Calculated properties

We ran r2SCAN+rVV10//rev-vdW-DF2 on the reaction NH3* + I* → NH2* + HI* on Mo(321) precovered with 6.3 I per nm² (1.11 nm² of surface per periodic cell) (remark: the same calculation in rev-vdW-DF2 missed its lab check on clean surfaces' barriers; an adsorbed state may be short-lived) and found that its reverse activation energy relative to the separately adsorbed products is 0.80 eV.